First-principles data

Q: What does LAK on r2SCAN geometries give for a Ga atom (bonded to 4 O; 2.70 Å from the defect) at an O vacancy (charge +2; the missing O was bonded to 3 In and 1 Ga; nearest metals In at 2.4 Å, In at 2.5 Å, Ga at 2.7 Å, In at 2.7 Å and Ga at 3.2 Å) in amorphous indium gallium oxide with an atomic In:Ga ratio of 1:1 (remark: such values missed their lab check; a learned potential made the glass; the structure isn't a minimum in HSE06)?
A: The ⁷¹Ga QCC (C_Q) is 18.4 MHz.